First-principles data

1. Sr₂Pt₄AlGe₃ (P4̄m2): r2SCAN meta-GGA Sr 4d PDOS at EF (states/eV/Sr atom) 0.46, Pt 5d PDOS at EF (states/eV/Pt atom) 0.36, Al 3p PDOS at EF (states/eV/Al atom) 0.49, Ge 4s PDOS at EF (states/eV/Ge atom) 0.039, Ge 4p PDOS at EF (states/eV/Ge atom) 0.49
2. Sc₈As₃Se₄ (C2/m): r2SCAN meta-GGA Sc 3d PDOS at EF (states/eV/Sc atom) 0.75, As 4s PDOS at EF (states/eV/As atom) 0.003, As 4p PDOS at EF (states/eV/As atom) 0.073, Se 4p PDOS at EF (states/eV/Se atom) 0.052
3. FeB-type EuCu: r2SCAN meta-GGA Eu 5d PDOS at EF (states/eV/Eu atom) 0.64, Eu 4f PDOS at EF (states/eV/Eu atom) 0.27, Cu 3d PDOS at EF (states/eV/Cu atom) 0.054
4. YAgAl₃ (I4̄m2): r2SCAN meta-GGA Y 4d PDOS at EF (states/eV/Y atom) 0.47, Ag 4d PDOS at EF (states/eV/Ag atom) 0.042, Al 3p PDOS at EF (states/eV/Al atom) 0.16
5. Ti₂Zn₂Al (Cmmm): r2SCAN meta-GGA Ti 3d PDOS at EF (states/eV/Ti atom) 0.86, Zn 3d PDOS at EF (states/eV/Zn atom) 0.013, Al 3p PDOS at EF (states/eV/Al atom) 0.14
6. NiPdZn₆ (P4/mmm): r2SCAN meta-GGA Ni 3d PDOS at EF (states/eV/Ni atom) 0.54, Pd 4d PDOS at EF (states/eV/Pd atom) 0.15, Zn 3d PDOS at EF (states/eV/Zn atom) 0.007
7. ordered W₀.₂₅Mo₀.₇₅ (R3̄m): r2SCAN meta-GGA W 5d PDOS at EF (states/eV/W atom) 0.37, Mo 4d PDOS at EF (states/eV/Mo atom) 0.46
8. LaZnSn (P6̄m2): r2SCAN meta-GGA La 5d PDOS at EF (states/eV/La atom) 1.36, La 4f PDOS at EF (states/eV/La atom) 0.078, Zn 3d PDOS at EF (states/eV/Zn atom) 0.011, Sn 5s PDOS at EF (states/eV/Sn atom) 0.009, Sn 5p PDOS at EF (states/eV/Sn atom) 0.16
9. BaLaPt (P-3m1): r²SCAN+rVV10 Ba 5d PDOS at EF (states/eV/Ba atom) 0.71, La 5d PDOS at EF (states/eV/La atom) 1.15, La 4f PDOS at EF (states/eV/La atom) 0.078, Pt 5d PDOS at EF (states/eV/Pt atom) 0.11
10. NdPtSi (I4₁md): r2SCAN meta-GGA Nd 5d PDOS at EF (states/eV/Nd atom) 0.82, Pt 5d PDOS at EF (states/eV/Pt atom) 0.31, Si 3p PDOS at EF (states/eV/Si atom) 0.65
11. SrCo₃Ga₂ (P6/mmm): r2SCAN meta-GGA Sr 4d PDOS at EF (states/eV/Sr atom) 0.45, Co 3d PDOS at EF (states/eV/Co atom) 0.67, Ga 4s PDOS at EF (states/eV/Ga atom) 0.025, Ga 4p PDOS at EF (states/eV/Ga atom) 0.33
12. Y3Zn2Ga7 (Cmmm): r2SCAN meta-GGA Y 4d PDOS at EF (states/eV/Y atom) 0.72, Zn 3d PDOS at EF (states/eV/Zn atom) 0.022, Ga 4s PDOS at EF (states/eV/Ga atom) 0.048, Ga 4p PDOS at EF (states/eV/Ga atom) 0.24
13. Rb₂YbNb₂O₇ (I4/mmm): r2SCAN meta-GGA Yb 5d PDOS at EF (states/eV/Yb atom) 0.009, Yb 4f PDOS at EF (states/eV/Yb atom) 4.88, Nb 4d PDOS at EF (states/eV/Nb atom) 0.26, O 2p PDOS at EF (states/eV/O atom) 0.016
14. Y₈CuTe₄Se₃ (R3̄m): r²SCAN+rVV10 Y 4d PDOS at EF (states/eV/Y atom) 0.86, Cu 3d PDOS at EF (states/eV/Cu atom) 0.099, Te 5s PDOS at EF (states/eV/Te atom) 0.004, Te 5p PDOS at EF (states/eV/Te atom) 0.14, Se 4p PDOS at EF (states/eV/Se atom) 0.060
15. Hf₃NiRu₂ (P4/mmm): r2SCAN meta-GGA Hf 5d PDOS at EF (states/eV/Hf atom) 0.37, Ni 3d PDOS at EF (states/eV/Ni atom) 0.39, Ru 4d PDOS at EF (states/eV/Ru atom) 0.18
16. La₂Mg₃Pd₂ (C2/m): r2SCAN meta-GGA La 5d PDOS at EF (states/eV/La atom) 1.17, La 4f PDOS at EF (states/eV/La atom) 0.10, Pd 4d PDOS at EF (states/eV/Pd atom) 0.13
17. CsHgBr₃ (Pm3̄m): r²SCAN+rVV10 Hg 5d PDOS at EF (states/eV/Hg atom) 0.099, Br 4p PDOS at EF (states/eV/Br atom) 0.19
18. La3BiTe2 (Cmmm): r²SCAN+rVV10 La 5d PDOS at EF (states/eV/La atom) 0.74, La 4f PDOS at EF (states/eV/La atom) 0.17, Bi 6s PDOS at EF (states/eV/Bi atom) 0.004, Bi 6p PDOS at EF (states/eV/Bi atom) 0.095, Te 5s PDOS at EF (states/eV/Te atom) 0.003, Te 5p PDOS at EF (states/eV/Te atom) 0.060
19. GdPd₂Ge₂ (I4/mmm): r2SCAN meta-GGA Gd 5d PDOS at EF (states/eV/Gd atom) 0.69, Gd 4f PDOS at EF (states/eV/Gd atom) 0.047, Pd 4d PDOS at EF (states/eV/Pd atom) 0.34, Ge 4s PDOS at EF (states/eV/Ge atom) 0.047, Ge 4p PDOS at EF (states/eV/Ge atom) 0.35
20. La₄GeSeS₂ (P2/m): r²SCAN+rVV10 La 5d PDOS at EF (states/eV/La atom) 0.53, La 4f PDOS at EF (states/eV/La atom) 0.10, Ge 4s PDOS at EF (states/eV/Ge atom) 0.001, Ge 4p PDOS at EF (states/eV/Ge atom) 0.16, Se 4p PDOS at EF (states/eV/Se atom) 0.054, S 3p PDOS at EF (states/eV/S atom) 0.049
21. HfNi5Si (P4/mmm): r2SCAN meta-GGA Hf 5d PDOS at EF (states/eV/Hf atom) 0.087, Ni 3d PDOS at EF (states/eV/Ni atom) 0.19, Si 3p PDOS at EF (states/eV/Si atom) 0.27
22. La₇Co₄InGe₁₂ (P4/m): r2SCAN meta-GGA Ge 4p PDOS at EF (states/eV/Ge atom) 0.20
23. Hf9V4S (P63/mmc): r2SCAN meta-GGA Hf 5d PDOS at EF (states/eV/Hf atom) 0.82, V 3d PDOS at EF (states/eV/V atom) 1.16, S 3p PDOS at EF (states/eV/S atom) 0.11
24. MnRh2O6 (P42/mnm): r²SCAN+U Mn 3d PDOS at EF (states/eV/Mn atom) 0.035, Rh 4d PDOS at EF (states/eV/Rh atom) 0.36, O 2p PDOS at EF (states/eV/O atom) 0.14
25. YIr₃Si₂ (P6/mmm): r2SCAN meta-GGA Y 4d PDOS at EF (states/eV/Y atom) 0.20, Ir 5d PDOS at EF (states/eV/Ir atom) 0.30, Si 3p PDOS at EF (states/eV/Si atom) 0.20
26. LaPd₂Sn₂ (P2₁/m): r2SCAN meta-GGA La 5d PDOS at EF (states/eV/La atom) 0.83, La 4f PDOS at EF (states/eV/La atom) 0.10, Pd 4d PDOS at EF (states/eV/Pd atom) 0.26, Sn 5s PDOS at EF (states/eV/Sn atom) 0.055, Sn 5p PDOS at EF (states/eV/Sn atom) 0.46
27. Cr₂Mn₃Ga (P4/mmm): r2SCAN meta-GGA Cr 3d PDOS at EF (states/eV/Cr atom) 0.93, Mn 3d PDOS at EF (states/eV/Mn atom) 0.33, Ga 4s PDOS at EF (states/eV/Ga atom) 0.11, Ga 4p PDOS at EF (states/eV/Ga atom) 0.21
28. Nb2V3Ir (P63/mmc): r2SCAN meta-GGA Nb 4d PDOS at EF (states/eV/Nb atom) 0.79, V 3d PDOS at EF (states/eV/V atom) 0.94, Ir 5d PDOS at EF (states/eV/Ir atom) 0.63
29. Ti2V5Mo2 (C2/m): r2SCAN meta-GGA Ti 3d PDOS at EF (states/eV/Ti atom) 0.89, V 3d PDOS at EF (states/eV/V atom) 1.03, Mo 4d PDOS at EF (states/eV/Mo atom) 0.54
30. Sc5MgPd4 (P4/mmm): r2SCAN meta-GGA Sc 3d PDOS at EF (states/eV/Sc atom) 0.80, Pd 4d PDOS at EF (states/eV/Pd atom) 0.21
31. MnFePt2 (Cmmm): r2SCAN meta-GGA Mn 3d PDOS at EF (states/eV/Mn atom) 0.22, Fe 3d PDOS at EF (states/eV/Fe atom) 0.93, Pt 5d PDOS at EF (states/eV/Pt atom) 0.24
32. V₅CrAl₂ (I4/mmm): r2SCAN meta-GGA V 3d PDOS at EF (states/eV/V atom) 0.71, Cr 3d PDOS at EF (states/eV/Cr atom) 0.35, Al 3p PDOS at EF (states/eV/Al atom) 0.053